Calculated properties

## C8H10N4O4S (space group P-1)
r2SCAN+rVV10 results
electron effective mass for density of states calculations: 5.0 m0
effective density of states for electrons at T = 300 K: 2.8e+20 cm^-3
splitting between the lowest and second-lowest conduction bands: 0.02 eV
hole effective mass mh*: 9.0 m0
density of states effective mass of holes: 7.0 m0
effective density of states in the valence band at 300 K: 4.7e+20 cm^-3

## Ba3GaO4F (space group I4/mcm)
r²SCAN results
electron effective mass for density of states calculations: 2.0 m0
effective density of states for electrons at T = 300 K: 7.3e+19 cm^-3
splitting between the lowest and second-lowest conduction bands: 0.23 eV
hole effective mass mh*: 4.8 m0
density of states effective mass of holes: 7.1 m0
effective density of states in the valence band at 300 K: 4.8e+20 cm^-3

## C8H9F8N4NiP (space group P4/nmm)
r2SCAN+rVV10 results
electron effective mass for density of states calculations: 4.9 m0
effective density of states for electrons at T = 300 K: 2.7e+20 cm^-3
energy of the next same-spin conduction band above the lowest conduction band: 0.00 eV
hole effective mass mh*: 23 m0
density of states effective mass of holes: 16 m0
effective density of states in the valence band at 300 K: 1.6e+21 cm^-3

## SrAg2TeO6 (space group P21/c)
r²SCAN results
electron effective mass for density of states calculations: 6.0 m0
effective density of states for electrons at T = 300 K: 3.6e+20 cm^-3
energy of the next same-spin conduction band above the lowest conduction band: 0.00 eV
hole effective mass mh*: 2.1 m0
density of states effective mass of holes: 7.6 m0
effective density of states in the valence band at 300 K: 5.3e+20 cm^-3

## Tl3Nd2SmSe6 (space group C2/m)
r2SCAN+rVV10 results
electron effective mass for density of states calculations: 2.5 m0
effective density of states for electrons at T = 300 K: 9.7e+19 cm^-3
splitting between the lowest and second-lowest conduction bands: 0.24 eV
hole effective mass mh*: 0.29 m0
density of states effective mass of holes: 0.29 m0
effective density of states in the valence band at 300 K: 3.9e+18 cm^-3

## FrNa2Be6(BO3)5 (space group C2)
r²SCAN results
electron effective mass for density of states calculations: 0.53 m0
effective density of states for electrons at T = 300 K: 9.7e+18 cm^-3
splitting between the lowest and second-lowest conduction bands: 1.14 eV
hole effective mass mh*: 12 m0
density of states effective mass of holes: 10 m0
effective density of states in the valence band at 300 K: 8e+20 cm^-3

## LiTl3U3S8 (space group R-3m)
r2SCAN+rVV10 results
electron effective mass for density of states calculations: 6.6 m0
effective density of states for electrons at T = 300 K: 4.2e+20 cm^-3
energy of the next same-spin conduction band above the lowest conduction band: 0.03 eV
hole effective mass mh*: 5.4 m0
density of states effective mass of holes: 6.9 m0
effective density of states in the valence band at 300 K: 4.5e+20 cm^-3

## NaSmMgCl6 (space group P-31c)
r2SCAN+rVV10 results
electron effective mass for density of states calculations: 6.1 m0
effective density of states for electrons at T = 300 K: 3.7e+20 cm^-3
splitting between the lowest and second-lowest conduction bands: 0.00 eV
hole effective mass mh*: 2.6 m0
density of states effective mass of holes: 4.7 m0
effective density of states in the valence band at 300 K: 2.6e+20 cm^-3

## colusite-type Cu13TiSb3S16
r²SCAN results
electron effective mass for density of states calculations: 0.077 m0
effective density of states for electrons at T = 300 K: 5.4e+17 cm^-3
splitting between the lowest and second-lowest conduction bands: 0.23 eV
hole effective mass mh*: 0.83 m0
density of states effective mass of holes: 4.0 m0
effective density of states in the valence band at 300 K: 2e+20 cm^-3

## vacancy-ordered double perovskite Cs2HfBr6 (space group Fm-3m)
r2SCAN+rVV10 results
electron effective mass for density of states calculations: 6.8 m0
effective density of states for electrons at T = 300 K: 4.4e+20 cm^-3
splitting between the lowest and second-lowest conduction bands: 0.00 eV
hole effective mass mh*: 1.7 m0
density of states effective mass of holes: 6.3 m0
effective density of states in the valence band at 300 K: 4e+20 cm^-3

## MgTi2O5 (magnesium dititanate) (space group C2/c)
r²SCAN results
electron effective mass for density of states calculations: 5.5 m0
effective density of states for electrons at T = 300 K: 3.2e+20 cm^-3
splitting between the lowest and second-lowest conduction bands: 0.00 eV
hole effective mass mh*: 2.7 m0
density of states effective mass of holes: 4.8 m0
effective density of states in the valence band at 300 K: 2.6e+20 cm^-3

## C20H20AgF6N4P (space group I-4)
r2SCAN+rVV10 results
electron effective mass for density of states calculations: 3.6 m0
effective density of states for electrons at T = 300 K: 1.7e+20 cm^-3
splitting between the lowest and second-lowest conduction bands: 0.01 eV
density of states effective mass of holes: 24 m0
effective density of states in the valence band at 300 K: 2.9e+21 cm^-3
ΔE(VB1–VB2): 0.72 eV

## BaAg2SiTe3Se (space group P1)
r2SCAN+rVV10 results
electron effective mass for density of states calculations: 0.41 m0
effective density of states for electrons at T = 300 K: 6.5e+18 cm^-3
splitting between the lowest and second-lowest conduction bands: 1.65 eV
hole effective mass mh*: 0.32 m0
density of states effective mass of holes: 0.33 m0
effective density of states in the valence band at 300 K: 4.8e+18 cm^-3

## SrIrF6 (space group R-3)
r²SCAN results
electron effective mass for density of states calculations: 6.2 m0
effective density of states for electrons at T = 300 K: 3.9e+20 cm^-3
energy of the next same-spin conduction band above the lowest conduction band: 2.89 eV
E_CBM(opposite spin) − E_CBM: 2.72 eV
hole effective mass mh*: 14 m0
density of states effective mass of holes: 18 m0

## Sr2RuO5 (space group Pnma)
r²SCAN results
electron effective mass for density of states calculations: 12 m0
effective density of states for electrons at T = 300 K: 1.1e+21 cm^-3
energy of the next same-spin conduction band above the lowest conduction band: 0.00 eV
hole effective mass mh*: 8.2 m0
density of states effective mass of holes: 6.4 m0
effective density of states in the valence band at 300 K: 4.1e+20 cm^-3

## CaBi2S4 (space group Cmcm)
r2SCAN+rVV10 results
electron effective mass for density of states calculations: 0.37 m0
effective density of states for electrons at T = 300 K: 5.7e+18 cm^-3
splitting between the lowest and second-lowest conduction bands: 0.05 eV
hole effective mass mh*: 0.67 m0
density of states effective mass of holes: 1.6 m0
effective density of states in the valence band at 300 K: 5e+19 cm^-3

## CoCr2TiO6 (space group R3)
r2SCAN+U results
electron effective mass for density of states calculations: 12 m0
effective density of states for electrons at T = 300 K: 1.1e+21 cm^-3
energy of the next same-spin conduction band above the lowest conduction band: 0.00 eV
E_CBM(opposite spin) − E_CBM: 0.03 eV
hole effective mass mh*: 12 m0
density of states effective mass of holes: 20 m0

## KIn2PuCl6 (space group R3)
r2SCAN+rVV10 results
electron effective mass for density of states calculations: 31 m0
effective density of states for electrons at T = 300 K: 4.3e+21 cm^-3
energy of the next same-spin conduction band above the lowest conduction band: 0.01 eV
density of states effective mass of holes: 23 m0
effective density of states in the valence band at 300 K: 2.8e+21 cm^-3
VB1–VB2 splitting in the spin channel of the VBM: 0.22 eV

## Ca2TmBiO6 (space group R3)
r²SCAN results
electron effective mass for density of states calculations: 0.63 m0
effective density of states for electrons at T = 300 K: 1.3e+19 cm^-3
splitting between the lowest and second-lowest conduction bands: 3.72 eV
hole effective mass mh*: 5.9 m0
density of states effective mass of holes: 12 m0
effective density of states in the valence band at 300 K: 9.9e+20 cm^-3

## In2CrSnBr6 (space group P-1)
r2SCAN+U+rVV10 results
electron effective mass for density of states calculations: 4.6 m0
effective density of states for electrons at T = 300 K: 2.5e+20 cm^-3
energy of the next same-spin conduction band above the lowest conduction band: 0.89 eV
E_CBM(opposite spin) − E_CBM: 0.13 eV
hole effective mass mh*: 8.7 m0
density of states effective mass of holes: 4.5 m0

## K3Na3HgF8 (space group R-3m)
r²SCAN results
electron effective mass for density of states calculations: 0.88 m0
effective density of states for electrons at T = 300 K: 2.1e+19 cm^-3
splitting between the lowest and second-lowest conduction bands: 3.58 eV
hole effective mass mh*: 14 m0
density of states effective mass of holes: 25 m0
effective density of states in the valence band at 300 K: 3.1e+21 cm^-3

## KPbMnCl6 (space group C2/c)
r2SCAN+U+rVV10 results
electron effective mass for density of states calculations: 3.7 m0
effective density of states for electrons at T = 300 K: 1.8e+20 cm^-3
energy of the next same-spin conduction band above the lowest conduction band: 0.00 eV
E_CBM(opposite spin) − E_CBM: 2.65 eV
hole effective mass mh*: 4.2 m0
density of states effective mass of holes: 2.3 m0

## BaPd4O8 (space group R-3m)
r²SCAN results
electron effective mass for density of states calculations: 15 m0
effective density of states for electrons at T = 300 K: 1.5e+21 cm^-3
energy of the next same-spin conduction band above the lowest conduction band: 0.00 eV
hole effective mass mh*: 5.1 m0
density of states effective mass of holes: 6.6 m0
effective density of states in the valence band at 300 K: 4.2e+20 cm^-3

## Cs2Rb4ZnFeO5 (space group Cm)
r2SCAN+U results
electron effective mass for density of states calculations: 0.45 m0
effective density of states for electrons at T = 300 K: 7.7e+18 cm^-3
energy of the next same-spin conduction band above the lowest conduction band: 0.83 eV
density of states effective mass of holes: 20 m0
effective density of states in the valence band at 300 K: 2.2e+21 cm^-3
VB1–VB2 splitting in the spin channel of the VBM: 0.00 eV